Calculated properties

In3Ga3SSe5 in Cm, sheet, 2 layers by r2SCAN+rVV10 (remark: doubtful) → electron affinity 4.17 eV
AgBiSF$_{2}$(1 1 0) surface in Cmcm, No. 63, film thickness 11.0 Å by r2SCAN+D3(BJ) → electron affinity 3.22 eV
Pt4SSe4Te3 in Pm, sheet, 1 layer by DFT-LDA (remark: doubtful) → electron affinity 4.67 eV
Bi2Sb4STe8 in Cm, sheet, 1 layer by r2SCAN+D3(BJ) → electron affinity 4.32 eV
BaNCOI(0 0 1) surface in Pnma, No. 62, film thickness 17.7 Å by WC → electron affinity 1.72 eV
Pb4SnSeTe4 in R-3m, (11-20) surface, 9.0 Å film by optB88-vdW → electron affinity 3.87 eV
thallium cadmium antimonide (TlCdSb) in Pnma, No. 62, (0 1 0) facet, film thickness 4.9 Å by r2SCAN+SOC → electron affinity 3.66 eV
lead mercury sulfide (Pb$_{2}$HgS$_{3}$) in C2/m, No. 12, (0 0 1) facet, film thickness 12.0 Å by LAK → electron affinity 3.30 eV